r2SCAN gives As3Cd4Cs [R-3m] a density of states within about 0.2 eV of the Fermi level of 0.035 states/eV per atom.